## CSi3O8 (R3m)
MACE-MPA-0 (machine-learned potential) results
wavenumber of the lowest-lying optical phonon at the Brillouin zone centre (negative if imaginary): -203.2 cm-1